Simulation summary

Co2Si-type dinickel germanide (100) surface, terminated by Ni over Ni and Ge
functional: r2SCAN
mean in-plane tensile surface stress: 2.7 N/m

Bi2(SeO3)3 (space group P21/c), O vacancy, site 4e at 0.06 0.05 0.43
functional: r2SCAN with HSE06 band edges
remark: further charges may be stable
ε(2+/+) − Ev: 1.34 eV
Ec − ε(2+/+): 3.44 eV
ε(+/0) − Ev: 2.18 eV
Ec − ε(+/0): 2.60 eV

monoclinic In6Se7 (space group P21/m, #11), substitutional sulfur impurity at the selenium site (S_Se), at (0.16, 0.25, 0.49), Wyckoff 2e, for the growth condition that minimizes the defect's E_f
functional: r2SCAN+rVV10 with HSE06 band edges
defect formation energy at mid-gap: 0.08 eV

Mg0.5Cu0.5WO4 (space group P2/c), random alloy
functional: r2SCAN
average nearest-neighbor distance d(Mg–O): 2.10 Å
average nearest-neighbor distance d(Cu–O): 2.09 Å

orthorhombic AuY4Te3 (010) surface (space group Cmmm, #65), terminated by Y over 2 Te and, on the other side, terminated by Y2AuTe over Y
functional: r2SCAN+rVV10
mean surface energy γ: 0.75 J/m^2
half the trace of the mean surface stress tensor (tensile positive): 1.2 N/m

SrV(BO3)2 (space group P-1), (10-1) surface, ending in O over half a plane of Sr and B, from the bulk band edges
functional: r2SCAN+U
electron affinity (EA): 4.39 eV

Ba2Mg(BO3)2 (space group R-3m), B vacancy
functional: r2SCAN with HSE06 band edges
remark: further charges may be stable
unpaired-spin count for q = +2: 1
unpaired-spin count for q = +1: 0.00
unpaired-spin count for q = -1: 2
unpaired-spin count for q = -2: 1
unpaired-spin count for q = -3: 0.00

V(SH)S (space group P21/m)
functional: r2SCAN+rVV10
E_exfol: 21.2 meV/Å²
E_exf per atom: 56 meV/atom
E_exf (lower-energy stacking): 22.7 meV/Å²
IE (monolayer): 4.65 eV

hexagonal GaSr3N3 (space group P63/m, #176), substitutional magnesium impurity at the gallium site (Mg_Ga)
functional: r2SCAN with HSE06 band edges
unpaired-spin count for q = +3: 2
unpaired-spin count for q = 0: 1
unpaired-spin count for q = -1: 0.00

2H-tungsten diselenide, tungsten monovacancy complexed with a tungsten monovacancy (V_W–V_W)
functional: HSE06
remark: the host may rearrange around v_W–v_W(-1)
pair binding energy for (V_W-V_W) (q = -1) formed from V_W (q = -1) + V_W (q = 0) (energy released on pairing): 2.46 eV

tilasite (CaMgAsO4F), arsenic monovacancy (V_As), Δμ at the growth limit of lowest defect ΔHf
functional: r2SCAN with HSE06 band edges
defect formation energy at mid-gap: 6.22 eV

monoclinic SnO5S (010) surface (space group C2/c, #15), terminated by 2 O over S, 2 O, O and 2 Sn, from the bulk band edges
functional: r2SCAN
electron affinity (EA): 7.36 eV